At the SCAN level, intermetallic NiAgAl₂ (space group Fm-3m) shows a formation enthalpy of -0.38 eV/atom.